First-principles data

revPBE gives a neutral Si vacancy (site 2 of 4) in TiSiC2 (P1) (48-atom cell, from the pure elements) (remark: doubtful: it includes the strain energy of another functional's geometry) a ΔE$_f$ of 4.97 eV.
MACE-MPA-0 (machine-learned potential) predicts that neutral $\mathrm{Nb_{La}}$ in Ba$_2$LaNbO$_6$ (C2/m, no. 12) (40-atom simulation cell, with respect to the elemental phases) has a ΔE$_f$ of 2.55 eV.
MACE-MPA-0 (machine-learned potential) gives neutral $\mathrm{Va_{C}}$ in B1 tantalum monocarbide (Ta-rich environment, 32 atoms per supercell) a ΔE$_f$ of -1.05 eV.
LDA gives a neutral indium-site vacancy (V_In) (site 1 of 2) in In2GaAlN4 (P3m1, #156) (32-atom simulation cell, with respect to the elemental phases) (remark: doubtful: it includes the strain energy of another functional's geometry) a ΔE$_f$ of 6.86 eV.
PBE predicts that neutral $\mathrm{Va_{O}}$ (next to 1 Mo) in ordered W$_{0.5}$Mo$_{0.5}$O$_3$ (P4mm, no. 99) (32-atom simulation cell, with respect to the elemental phases) has a ΔE$_f$ of 2.87 eV.
rev-vdW-DF2 predicts that neutral $\mathrm{Va_{Ru}}$ in ruthenium(III) bromide (RuBr$_3$) (P6$_3$/mcm, no. 193) (24-atom supercell at +1.2% equibiaxial strain parallel to (0001), Br-rich growth conditions) has a ΔE$_f$ of -0.93 eV.
r2SCAN gives a neutral Pt vacancy in L11 PtCu (R-3m) (32-atom cell, Pt-rich) a ΔE$_f$ of 1.92 eV.
PET-OMat-S (machine-learned potential) predicts that neutral $\mathrm{Cu_{i}}$ in zincblende magnesium telluride (Mg-rich environment, 32 atoms per supercell) has a ΔE$_f$ of 1.53 eV.
vdW-DF-C09 gives neutral $\mathrm{N_{i}}$ in palladium (Pd) (Fm$\bar{3}$m, no. 225) (27-atom simulation cell, with respect to the elemental phases) (remark: doubtful: it includes the strain energy of another functional's geometry) a ΔE$_f$ of 0.53 eV.
PBE+D3(BJ) gives a neutral Se vacancy (site 2 of 4) in W3MoSe8 (P-6m2) (36-atom cell, from the pure elements) a ΔE$_f$ of 3.18 eV.
AM05 gives neutral $\mathrm{Va_{Mo}}$ in B$_4$CrMo$_2$Ti (Amm2, no. 38) (24-atom simulation cell, with respect to the elemental phases) (remark: doubtful: it includes the strain energy of another functional's geometry) a ΔE$_f$ of 4.06 eV.
PBEsol predicts that neutral $\mathrm{Va_{Mn}}$ in pyrochlore Mn$_2$O$_7$Y$_2$ (44-atom simulation cell, with respect to the elemental phases) has a ΔE$_f$ of 9.79 eV.
PW91 predicts that a neutral S vacancy in tetragonal SiS2 (I-42d) (24-atom cell, Si-rich) has a ΔE$_f$ of 1.22 eV.
vdW-DF2 predicts that neutral $\mathrm{Co_{i}}$ in CoNi$_3$Si$_8$ (Pm$\bar{3}$m, no. 221) (24-atom simulation cell, with respect to the elemental phases) (remark: doubtful: it includes the strain energy of another functional's geometry) has a ΔE$_f$ of 1.07 eV.
PBEsol+D3(BJ) predicts that a neutral Al vacancy (next to 3 As and 1 P) in Al2PAs (Pmn21) (32-atom cell, from the pure elements) (remark: doubtful: it includes the strain energy of another functional's geometry) has a ΔE$_f$ of 4.53 eV.
PBEsol+D3(BJ) predicts that a neutral Bi-on-Te antisite (next to 3 Bi) in a sheet of Bi4Sb2Te9 (30-atom cell, from the pure elements) (remark: doubtful: it includes the strain energy of another functional's geometry) has a ΔE$_f$ of 1.13 eV.
PBEsol gives neutral $\mathrm{Va_{Ni}}$ in nickel(II) oxide (NiO) (R$\bar{3}$m, no. 166) (Ni-rich environment, 28 atoms per supercell) a ΔE$_f$ of -0.07 eV.
PBEsol predicts that a neutral Al vacancy (next to 8 Al and 4 Co) in CoAl5 (P2/m) (36-atom cell, Al-rich) has a ΔE$_f$ of 0.73 eV.
PBEsol predicts that neutral $\mathrm{O_{i}}$ in wurtzite indium(III) nitride (N-rich environment, 36 atoms per supercell) has a ΔE$_f$ of 0.80 eV.
PBEsol gives neutral $\mathrm{Va_{Al}}$ (5-fold site) in Al$_4$Ba (I4/mmm, no. 139) (Al-rich environment, 45 atoms per supercell) (remark: doubtful) a ΔE$_f$ of 1.31 eV.
SevenNet-0 (machine-learned potential) predicts that neutral $\mathrm{Mg_{Zn}}$ in Mg$_2$O$_3$Zn (P$\bar{3}$m1, no. 164) (48-atom simulation cell, with respect to the elemental phases) has a ΔE$_f$ of -2.81 eV.
AM05 gives neutral $\mathrm{Va_{Si}}$ in α-cristobalite silicon dioxide (Si-rich environment, 24 atoms per supercell) (remark: doubtful: it includes the strain energy of another functional's geometry) a ΔE$_f$ of 15.64 eV.
PBEsol predicts that neutral $\mathrm{Va_{Sn}}$ in Ge$_7$Si$_5$Sn$_2$ (Imm2, no. 44) (28-atom simulation cell, with respect to the elemental phases) has a ΔE$_f$ of 2.09 eV.
MACE-MPA-0+D3(BJ) (machine-learned potential) gives a neutral Al interstitial in CuAu-ordered GaAlAs2 (P-4m2) (32-atom cell, from the pure elements) a ΔE$_f$ of 1.66 eV.